formula, system, functional, remark, mean Z*_aa(S) [e], mean Born charge of sulfur in the b direction [e], Born effective charge along c averaged over all S ions [e]
anatase-phase TiO₂ in which sulfur replaces 1 of the oxygen atoms in 16 formula units, "stress-free, space group P1, the ideal anatase cell's axes a ≤ b", PBEsol on r²SCAN+rVV10 geometries, not checked against measurements; functionals give different space groups, -0.48, -3.55, -1.55